[isotropic Eliashberg theory in r2SCAN] TiNb5C4 in C2/m: isotropic Eliashberg Tc = 0.1 K
[isotropic Eliashberg theory in r2SCAN] orthorhombic Hf2Ni2Si3 (hafnium nickel silicide) in Cmcm: isotropic Eliashberg Tc = 0.0 K